First-principles data

Fe₆HfTa (P-6m2, No. 187) was studied in r2SCAN meta-GGA, where its ρ_calc equals 10.63 g/cm^3, its E_hull (compound itself excluded from the hull) equals 66 meV per atom, its E_coh per atom equals 5.35 eV per atom and its DOS at EF equals 0.42 per eV per atom. B₄Ir₈Mn₃Pt (R3m, No. 160) was studied in r2SCAN meta-GGA, where its ρ_calc equals 16.09 g/cm^3, its E_hull (compound itself excluded from the hull) equals 31 meV per atom, its E_coh per atom equals 6.41 eV per atom and its DOS at EF equals 0.37 per eV per atom.